Ca3SnI8 [P3m1] (-1% biaxial strain in the (0001) plane) was studied in DFT-LDA (remark: doubtful), where its orientationally averaged effective hole mass (harmonic average) equals 1.726 m₀.